{"formula": "H (hydrogen)", "sg": "#205", "xc": "r²SCAN+rVV10", "remark": "At 298 K the displacement of H is too large for harmonic theory to hold", "vibrational free energy (50 K) [meV/atom]": 161, "vibrational free energy (100 K) [meV/atom]": 158, "vibrational free energy (200 K) [meV/atom]": 143, "vibrational free energy (298 K) [meV/atom]": 118, "vibrational free energy (600 K) [meV/atom]": 6, "vibrational free energy (1000 K) [meV/atom]": -192}
{"formula": "CsPrHgSe3", "sg": "Cmcm", "xc": "r²SCAN+rVV10", "vibrational free energy (50 K) [meV/atom]": 17, "vibrational free energy (100 K) [meV/atom]": 8, "vibrational free energy (200 K) [meV/atom]": -23, "vibrational free energy (298 K) [meV/atom]": -66, "vibrational free energy (600 K) [meV/atom]": -244, "vibrational free energy (1000 K) [meV/atom]": -539}
{"formula": "IrPS", "sg": "#198", "xc": "r²SCAN", "vibrational free energy (50 K) [meV/atom]": 57, "vibrational free energy (100 K) [meV/atom]": 56, "vibrational free energy (200 K) [meV/atom]": 47, "vibrational free energy (298 K) [meV/atom]": 30, "vibrational free energy (600 K) [meV/atom]": -60, "vibrational free energy (1000 K) [meV/atom]": -236}
{"formula": "BN (boron nitride)", "sg": "#216", "xc": "r²SCAN", "vibrational free energy (50 K) [meV/atom]": 159, "vibrational free energy (100 K) [meV/atom]": 159, "vibrational free energy (200 K) [meV/atom]": 159, "vibrational free energy (298 K) [meV/atom]": 157, "vibrational free energy (600 K) [meV/atom]": 133, "vibrational free energy (1000 K) [meV/atom]": 60}
{"formula": "titanium ruthenium oxide (TiRu3O8)", "sg": "#71", "xc": "r²SCAN", "vibrational free energy (50 K) [meV/atom]": 73, "vibrational free energy (100 K) [meV/atom]": 72, "vibrational free energy (200 K) [meV/atom]": 66, "vibrational free energy (298 K) [meV/atom]": 52, "vibrational free energy (600 K) [meV/atom]": -23, "vibrational free energy (1000 K) [meV/atom]": -177}
{"formula": "titanium gallium carbide (Ti4GaC3)", "sg": "#194", "xc": "r²SCAN", "vibrational free energy (50 K) [meV/atom]": 73, "vibrational free energy (100 K) [meV/atom]": 72, "vibrational free energy (200 K) [meV/atom]": 65, "vibrational free energy (298 K) [meV/atom]": 51, "vibrational free energy (600 K) [meV/atom]": -26, "vibrational free energy (1000 K) [meV/atom]": -183}
{"formula": "Sr6ScGa(BO3)6", "sg": "#148", "xc": "r²SCAN", "vibrational free energy (50 K) [meV/atom]": 89, "vibrational free energy (100 K) [meV/atom]": 88, "vibrational free energy (200 K) [meV/atom]": 79, "vibrational free energy (298 K) [meV/atom]": 64, "vibrational free energy (600 K) [meV/atom]": -14, "vibrational free energy (1000 K) [meV/atom]": -170}
{"formula": "Sc-Ni-Sn compound Sc2Ni2Sn", "sg": "#127", "xc": "r²SCAN", "vibrational free energy (50 K) [meV/atom]": 29, "vibrational free energy (100 K) [meV/atom]": 25, "vibrational free energy (200 K) [meV/atom]": 6, "vibrational free energy (298 K) [meV/atom]": -25, "vibrational free energy (600 K) [meV/atom]": -161, "vibrational free energy (1000 K) [meV/atom]": -402}
{"formula": "calcium magnesium selenide (Ca3MgSe4)", "sg": "#123", "xc": "r²SCAN+rVV10", "vibrational free energy (50 K) [meV/atom]": 28, "vibrational free energy (100 K) [meV/atom]": 24, "vibrational free energy (200 K) [meV/atom]": 4, "vibrational free energy (298 K) [meV/atom]": -28, "vibrational free energy (600 K) [meV/atom]": -167, "vibrational free energy (1000 K) [meV/atom]": -412}
{"formula": "titanium tungsten oxide (TiWO4)", "sg": "#10", "xc": "r²SCAN+U", "vibrational free energy (50 K) [meV/atom]": 68, "vibrational free energy (100 K) [meV/atom]": 67, "vibrational free energy (200 K) [meV/atom]": 59, "vibrational free energy (298 K) [meV/atom]": 44, "vibrational free energy (600 K) [meV/atom]": -39, "vibrational free energy (1000 K) [meV/atom]": -204}
{"formula": "La3CuGeS7", "sg": "P63", "xc": "r²SCAN", "vibrational free energy (50 K) [meV/atom]": 36, "vibrational free energy (100 K) [meV/atom]": 32, "vibrational free energy (200 K) [meV/atom]": 15, "vibrational free energy (298 K) [meV/atom]": -13, "vibrational free energy (600 K) [meV/atom]": -139, "vibrational free energy (1000 K) [meV/atom]": -366}
{"formula": "rubidium platinum sulfide (Rb2PtS2)", "sg": "#71", "xc": "r²SCAN+rVV10", "vibrational free energy (50 K) [meV/atom]": 28, "vibrational free energy (100 K) [meV/atom]": 22, "vibrational free energy (200 K) [meV/atom]": -1, "vibrational free energy (298 K) [meV/atom]": -36, "vibrational free energy (600 K) [meV/atom]": -184, "vibrational free energy (1000 K) [meV/atom]": -441}